First-principles data

Compound	Space group	Case	Theory	Result
Nb3Pd	Cmmm	-	rev-vdW-DF2	atomic volume 17 Å3/atom
Sc2AsTe	P63/mmc	-1% biaxial strain in the (0001) plane	PET-OMat-S (machine-learned potential)	softest optical mode frequency at q = 0 (negative if unstable) 78.48 cm^-1